Computed values

formula, space group, system, theory, remark, result
rhombohedral Ta2MoN3 (tantalum molybdenum nitride), "R32, #155", -, HSE12s, -, calculated band-gap energy 0.00 eV
orthorhombic intermetallic TiCrRu5Ir, "Amm2, #38", at 12 gigapascals, PBEsol, -, atomic volume 13.0 Å3/atom
orthorhombic GaAl3SbAs3, "Pmm2, #25", -, PET-MAD-S 1.6 (machine-learned potential), -, polycrystalline shear modulus in the Voigt-Reuss-Hill approximation 36.78 GPa; polycrystalline Young's modulus (Hill) 92.21 GPa; maximum phonon frequency at Γ (simulation cell) 367.4 cm^-1; GaAl3As4–GaAl3Sb4 mixing energy (Pmm2 endmembers as reference) 11.73 meV atom⁻¹; ν_H 0.254; empirical Vickers hardness estimate 5.553 GPa
monoclinic Zr6Ni2ON, "C2/m, #12", -, r²SCAN, -, formation energy -1.24 eV per atom
orthorhombic YAgTe2 (yttrium silver telluride), "P212121, #19", -, LDA, doubtful: it includes the strain energy of another functional's geometry, formation energy -0.86 eV per atom
orthorhombic Tl4As3Bi, "Amm2, #38", -, r²SCAN, -, D(E) averaged from about 0.2 eV below to about 0.2 eV above E_F 0.141 states/eV per atom
orthorhombic Mg2AlNO2, "Cmc21, #36", -, PBEsol, -, B_0 138 GPa
triclinic HfTeSe2S2, "P-1, #2", -, rVV10, -, atomic volume 25.8 Å3/atom
VMo, Pm-3m, 1 + 1 superlattice, LDA, -, atomic volume 13.7 Å3/atom
tetragonal Sc4BiSb3Te4, "I4mm, #107", -, r²SCAN+SOC, -, atomic volume 28.0 Å3/atom
cubic Ti4N (titanium nitride), "Pm-3m, #221", lattice fixed to that of Zr4N, PBEsol, -, net magnetic moment μ 0.00 μ_B/atom
trigonal ordered Ga0.25Al0.75N, "P3m1, #156", -, PBEsol, -, "lowest ω_opt(Γ) (< 0 if imaginary) 129.7 cm^-1; κ_l,avg (300 K) 147.6 W m⁻¹ K⁻¹; phonon thermal conductivity perpendicular to the c-axis at 300 K 182.0 W m⁻¹ K⁻¹; lattice thermal conductivity κ_L along c at 300 K 78.72 W m⁻¹ K⁻¹; lattice thermal conductivity (κ_xx + κ_yy + κ_zz)/3 at 300 K with one isotope per element 153.2 W m⁻¹ K⁻¹"
orthorhombic Hf2Ta2C3N, "Pmmm, #47", -, PBEsol, -, B_0 294 GPa
tetragonal intermetallic TiTaZrAl5, "P4/mmm, #123", -, r²SCAN-L, -, D(E) averaged from about 0.2 eV below to about 0.2 eV above E_F 0.407 states/eV per atom
Hf3TiTa4Ge4, I4mm, -, r²SCAN, -, formation energy -0.58 eV per atom
HfTi3Si2C6, P3m1, +1.5% biaxial strain in the (0001) plane, DD-PBE0, -, calculated E_g (direct) 1.371 eV